Computed values

[DFT (r2SCAN)] V₅GaSi₂ (I4/mcm): CIELAB lightness L* = 77, CIELAB a* = 0.00, color parameter b* = 1, CIELAB chroma = 1
[DFT (r2SCAN)] Sc₂Ni₄Pd₂B (P4/mmm): CIELAB lightness L* = 82, CIELAB a* = -3, color parameter b* = 8, CIELAB chroma = 9
[DFT (r2SCAN)] CaMnIn₅ (P4/mmm): CIELAB lightness L* = 87, CIELAB a* = -1, color parameter b* = 0.00, CIELAB chroma = 1
[r2SCAN+rVV10] NbTe₃ (Cmcm): CIELAB lightness L* = 75, CIELAB a* = -3, color parameter b* = 0.00, CIELAB chroma = 3
[DFT (r2SCAN)] ScZr5Rh6 (Cmmm): CIELAB lightness L* = 69, CIELAB a* = 8, color parameter b* = 7, CIELAB chroma = 10
[r2SCAN+rVV10] CaLa₂Te₃ (Immm): CIELAB lightness L* = 43, CIELAB a* = 13, color parameter b* = -8, CIELAB chroma = 16
[DFT (r2SCAN)] CaAcRhZn (Amm2): CIELAB lightness L* = 78, CIELAB a* = 1, color parameter b* = 0.00, CIELAB chroma = 1
[DFT (r2SCAN)] Ca₃Mg₄ (I4/mmm): CIELAB lightness L* = 90, CIELAB a* = 0.00, color parameter b* = 0.00, CIELAB chroma = 1